- bcc Pd: LDA density of states within about 0.4 eV of the Fermi level 1.183 states/eV per atom
- CsCl-type AlIr: r2SCAN (remark: doubtful: the average over energy may be far from the value at the Fermi level itself, and can even change the other way) density of states within about 0.4 eV of the Fermi level 0.329 states/eV per atom
- AuAgF₄ (space group #47), 1 + 1 superlattice: LDA density of states within about 0.4 eV of the Fermi level 0.498 states/eV per atom
- orthorhombic PtSi: HSEsol density of states within about 0.4 eV of the Fermi level 0.182 states/eV per atom
- WS₂ (space group #166): GFN1-xTB (tight binding) density of states within about 0.4 eV of the Fermi level 0.415 states/eV per atom
- Ir₂ZrSi (space group #63): MS2 density of states within about 0.4 eV of the Fermi level 0.566 states/eV per atom
- Hf2Sc4CuAu (space group Pmmm), 1 + 1 superlattice: PBEsol+SOC density of states within about 0.4 eV of the Fermi level 1.129 states/eV per atom
- CuBaAs (space group #63): PBEsol density of states within about 0.4 eV of the Fermi level 0.109 states/eV per atom
- VTe2 (space group P-3m1): SCAN+rVV10 density of states within about 0.4 eV of the Fermi level 0.673 states/eV per atom, spin polarisation near the Fermi level 73.60 %, largest spin moment on one atom 1.691 μB
- rock-salt ScN (space group Fm-3m): LDA density of states within about 0.4 eV of the Fermi level 0.043 states/eV per atom
- L12 Rh₃Ti: WC density of states within about 0.4 eV of the Fermi level 0.913 states/eV per atom
- Ti₂Si (space group #129): r2SCAN density of states within about 0.4 eV of the Fermi level 0.842 states/eV per atom, shear modulus (Hill average) 50.15 GPa, Young's modulus (Hill average) 134.1 GPa, elastic constant C11 154.7 GPa, elastic constant C12 135.0 GPa, elastic constant C13 91.46 GPa
- HfPdNiGa (space group F-43m): PBEsol density of states within about 0.4 eV of the Fermi level 0.594 states/eV per atom
- MnCrB2 (space group P2/c), 2 + 2 superlattice: r2SCAN density of states within about 0.4 eV of the Fermi level 0.653 states/eV per atom, spin polarisation near the Fermi level 32.89 %, largest spin moment on one atom 2.114 μB
- CoVGe₂ (space group #129): HISS density of states within about 0.4 eV of the Fermi level 0.310 states/eV per atom
- MoNbCN (space group #164), 2 + 2 superlattice: LDA density of states within about 0.4 eV of the Fermi level 0.540 states/eV per atom